DFT results

## TaNb2W3 (P4/mmm)
vdW-DF3-opt2 results
average DOS within approximately ±0.4 eV of the Fermi level: 0.727 states/eV per atom

## rhombohedral ordered Mg₀.₂Cd₀.₂Zn₀.₆S (R3m)
r²SCAN results
directional harmonic mean hole mass ⟨1/m_h*⟩⁻¹: 0.607 mₑ
modulus of rigidity (Hill average): 26.48 GPa
polycrystalline Young's modulus (Hill): 70.47 GPa
C11: 105.5 GPa
C12: 52.86 GPa